First-principles data

* InGaZnO₄ with an amorphous structure, O atom (bonded to 3 In and 1 Zn; 3.39 Å from the defect) at an O vacancy with one H 2.7 Å away (charge -1; as H on metal; the missing O was bonded to 1 In and 2 Zn; the metals nearest to the vacant site are Zn at 1.2 Å, Zn at 1.8 Å, In at 2.3 Å, Ga at 2.9 Å and Ga at 2.9 Å): r²SCAN (remark: not checked against measurements; a learned potential made the glass; metals trap two of the electrons, and in HSE06 such forms are almost never as stable as charge +1; without the cell's charged background, about 0.2 eV higher per unit of positive charge; with the core hole its sign may differ) initial-state O 1s core-level binding energy shift relative to the O average in the defect-free film 0.12 eV, O 1s binding energy shift in the initial-state approximation, relative to the same atom without the defect 0.00 eV
* an O vacancy near the interface of SiO2 on GaN(1-100), 0.7 Å into the amorphous SiO2 from interface 1, total charge 0, reaction: the O vacancy + H2 → 2 H on its cations: RPBE (remark: one path at one site in one model; an end point may not be fully relaxed; more than one step, with one saddle converged; not checked against measurements) ETS − E(site⁰) − E(H₂, gas) 2.24 eV
* gallium phosphide (GaP), pair made of a substitutional Mg impurity at the Ga site and a Ga vacancy (Mg_Ga–V_Ga), in its lowest form at each charge: r²SCAN (remark: not checked against measurements) minimum principal component of the elastic dipole tensor, charge state -2, Fermi level at the valence band maximum (positive for expansion) -22.5 eV, middle of the three eigenvalues of the elastic dipole P, charge state q = -2, Fermi level pinned at the VBM, P > 0 for expansion -0.1 eV, largest principal value of the elastic dipole tensor in charge state -2 with the Fermi level at the VBM (positive for lattice expansion) 1.0 eV
* O/Ir(111) at θ = 1/4 ML, fcc hollow sites, (2×2), band of the antisymmetric C-H stretch of CH3 bonded to Pt (6 modes per cell) at the reacting site after the step Pt(MeCp)Me3 → C9H15Pt* + H* (Pt(MeCp)Me3 dissociates at a C-H bond of the ring's methyl), 1.0 nm² cell: rev-vdW-DF2 (remark: the product may have lower forms) avg. bond length (stretching bonds) 1.100 Å
* Cl diffusion along the coincidence interface of Mo(110) with Ta-terminated WC-type TaN(0001), matched at 15:14 surface cells, rotated by 0.4°, TaN strained by 1.4% and -0.7%: r²SCAN (remark: this method missed its lab check; an idealized interface) E_segr vs the solute in its ground-state site in bulk Mo (<0 = bound) -0.66 eV
* H transfer to the surface (SiHI₂* → SiI₂* + H*) on the Si-terminated Mo₃Si(110) slab with a preadsorbed O layer of 5.9 atoms nm⁻², 1.35 nm² cell: harmonic transition-state theory on optB88-vdW//rev-vdW-DF2 (remark: the same calculation in rev-vdW-DF2 missed its lab check on clean surfaces' barriers; the layer rearranges into a higher form than its reference, and a lower one may exist) log₁₀ of the forward rate constant kf (s⁻¹) at 200 °C 2.5, log₁₀ of the forward rate constant kf (s⁻¹) at 300 °C 4.4, log₁₀ of the forward rate constant kf (s⁻¹) at 400 °C 5.7
* the aqueous half-reaction [CuF4(H2O)2]⁻ + e⁻ ⇌ [CuF4]²⁻ + 2 H2O: PBE0-D3(BJ)/SMD//B3LYP-D4 with no outer waters and a literature proton hydration energy (remark: the same calculation in ωB97M-V/SMD missed its lab check; the method's mean absolute error on like measurements is 0.38 V) standard reduction potential vs. SHE 2.06 V
* P at the Σ5 (310)[001] symmetric tilt grain boundary in bcc W, interstitial, 1.26 solute atoms per nm²: PBEsol+SOC + Landauer transport (remark: the same calculation in r2SCAN missed its lab check on pure metals' clean boundaries; may not be converged) segregation-induced change in GB specific resistance 0.040 fΩ m², resistance-area product 1.28 fΩ m², mean reflection coefficient for electrons 50.7 %, area-normalized Landauer conductance 0.3976 ×10¹⁵ S/m²
* MoOCl₃(ads) → MoOCl₂(ads) + Cl(ads) on Mo(110) at a Zn precoverage of 14.3 nm⁻², 1.12 nm² cell: harmonic transition-state theory on optB88-vdW//rev-vdW-DF2 (remark: the same calculation in rev-vdW-DF2 missed its lab check on clean surfaces' barriers; may be too fast, as any rise to the separated fragments isn't counted) log₁₀ of the forward rate constant kf (s⁻¹) at 200 °C 10.4, log₁₀ of the forward rate constant kf (s⁻¹) at 300 °C 10.8, log₁₀ of the forward rate constant kf (s⁻¹) at 400 °C 11.1, log₁₀ of the surface reaction probability per collision from the gas phase at 300 °C 0.0
* quartz (silica) (space group P3₂21, #154), pair made of a substitutional Ge impurity at the Si site and an interstitial H atom (Ge_Si–Hᵢ), net spin 0 μB at charge +1 and 1 μB at charge 0: DD-r2SCAN (remark: it has rearranged away from the named sites; one charge is never the lowest (negative U); such values missed their lab check) vertical emission energy for radiative electron capture at charge state +1 0.96 eV, vertical optical transition energy for electron ionization at q = 0 7.40 eV, vertical emission energy for radiative hole capture at charge state 0 3.18 eV, vertical photoionization energy for hole emission from charge state +1 9.62 eV
* abstraction Zn(CH₃)₂(g) + O(g) → Zn(CH₂)(CH₃)(g) + OH(g): ωB97M-V//ωB97X-D3(BJ) (remark: this method missed its lab check on activation energies; the saddle lies below the separated products) activation enthalpy at 298 K relative to the separated reactants on the triplet surface -49.6 kJ mol⁻¹
* gaseous BiBr, name: bismuth monobromide: G0W0@ωB97X-D3(BJ)//ωB97X-D3(BJ) (remark: not checked against measurements) electron binding energy of occupied level 7, numbered downward from the highest with degenerate levels taken together 23.7 eV